Within r²SCAN, ordered Hf$_{1.5}$Ti$_{0.5}$Pt$_{3}$ (Amm2) is found to have a density of 17.03 g/cm³, a mean distance to the nearest neighbour of 2.720 Å, a lattice constant a of 4.846 Å, a lattice constant b of 4.838 Å, a lattice constant c of 14.59 Å and a mean distance from Hf to its 14 nearest neighbours of 3.022 Å.
Within HSE12s, a (110)-oriented surface of PdFe$_{4}$Hf$_{5}$ (P4/mmm) (t$_{film}$ = 8.7 Å) is found to have a density of states within about 0.2 eV of the Fermi level of 0.562 states/eV per atom.